formula; space group; method; density of electronic states g(E) within roughly 0.2 eV on either side of the Fermi level [states/eV per atom]; avg. Fermi velocity v_F [10⁵ m/s]
Pd₂Si; #225; PBEsol; 0.576; 5.513